First-principles data

- P + Cr system (two neutral atoms in free space), lowest electronic state found, relative to the separate atoms: scalar-relativistic r²SCAN (remark: not checked against measurements) E_int at R = 0.5 Å 761.9 eV, E_int at R = 0.6 Å 450.5 eV, E_int at R = 0.7 Å 282.5 eV, E_int at R = 0.8 Å 173.0 eV, E_int at R = 0.9 Å 103.9 eV, E_int at R = 1 Å 63.55 eV
- Cl + Ga system (two neutral atoms in free space), lowest electronic state found, relative to the separate atoms: scalar-relativistic ωB97M-V (remark: not checked against measurements) E_int at R = 0.2 Å 9907.4 eV, E_int at R = 0.25 Å 6138.7 eV, E_int at R = 0.3 Å 3955.7 eV, E_int at R = 0.35 Å 2669.9 eV, E_int at R = 0.4 Å 1884.1 eV, E_int at R = 0.45 Å 1379.8 eV
- P + Cu system (two neutral atoms in free space), lowest electronic state found, relative to the separate atoms: scalar-relativistic PBE0 (remark: not checked against measurements) E_int at R = 0.5 Å 837.2 eV, E_int at R = 0.6 Å 485.1 eV, E_int at R = 0.7 Å 275.0 eV, E_int at R = 0.8 Å 156.2 eV, E_int at R = 0.9 Å 91.93 eV, E_int at R = 1 Å 56.16 eV
- an isolated pair of neutral Y and Ir atoms, lowest electronic state found, relative to the separate atoms: scalar-relativistic LDA (remark: not checked against measurements) E_int at R = 0.8 Å 626.1 eV, E_int at R = 0.9 Å 373.8 eV, E_int at R = 1 Å 224.2 eV
- an isolated pair of neutral Mg and Rh atoms, lowest electronic state found, relative to the separate atoms: scalar-relativistic r²SCAN (remark: not checked against measurements) E_int at R = 1.1 Å 56.56 eV, E_int at R = 1.2 Å 35.51 eV, E_int at R = 1.3 Å 22.28 eV, E_int at R = 1.4 Å 14.01 eV, E_int at R = 1.5 Å 8.826 eV, E_int at R = 1.6 Å 5.208 eV
- Ca + Sn system (two neutral atoms in free space), lowest electronic state found, relative to the separate atoms: scalar-relativistic CCSD(T) (remark: not checked against measurements) E_int at R = 0.7 Å 595.6 eV, E_int at R = 0.8 Å 368.0 eV, E_int at R = 0.9 Å 240.0 eV, E_int at R = 1 Å 162.3 eV, E_int at R = 1.1 Å 112.1 eV, E_int at R = 1.2 Å 77.40 eV
- Al + Ni system (two neutral atoms in free space), lowest electronic state found, relative to the separate atoms: scalar-relativistic LDA (remark: not checked against measurements) E_int at R = 1.8 Å -2.803 eV, E_int at R = 2 Å -3.453 eV
- an isolated pair of neutral Ni and Tl atoms, lowest electronic state found, relative to the separate atoms: scalar-relativistic Hartree-Fock (remark: not checked against measurements; lacks spin-orbit coupling, which matters here) E_int at R = 1.6 Å 16.39 eV, E_int at R = 1.8 Å 7.770 eV, E_int at R = 2 Å 3.965 eV, E_int at R = 2.2 Å 1.912 eV
- an isolated pair of neutral Co atoms, lowest electronic state found, relative to the separate atoms: scalar-relativistic Hartree-Fock (remark: not checked against measurements) E_int at R = 0.25 Å 7824.0 eV, E_int at R = 0.3 Å 5054.4 eV, E_int at R = 0.35 Å 3444.1 eV, E_int at R = 0.4 Å 2427.6 eV, E_int at R = 0.45 Å 1660.3 eV, E_int at R = 0.5 Å 1154.1 eV
- homonuclear pair of neutral chlorine atoms in isolation, lowest electronic state found, relative to the separate atoms: scalar-relativistic PBE0 (remark: not checked against measurements) E_int at R = 1 Å 76.96 eV, E_int at R = 1.1 Å 46.73 eV, E_int at R = 1.2 Å 27.52 eV, E_int at R = 1.3 Å 15.44 eV, E_int at R = 1.4 Å 7.898 eV, E_int at R = 1.5 Å 3.237 eV
- Be + P system (two neutral atoms in free space), lowest electronic state found, relative to the separate atoms: scalar-relativistic CCSD(T) (remark: not checked against measurements) E_int at R = 1.3 Å 6.321 eV, E_int at R = 1.4 Å 3.557 eV, E_int at R = 1.5 Å 1.533 eV, E_int at R = 1.6 Å 0.270 eV, E_int at R = 1.8 Å -0.596 eV
- Cl + Re system (two neutral atoms in free space), lowest electronic state found, relative to the separate atoms: scalar-relativistic Hartree-Fock (remark: not checked against measurements) E_int at R = 0.7 Å 571.3 eV, E_int at R = 0.8 Å 350.3 eV, E_int at R = 0.9 Å 217.3 eV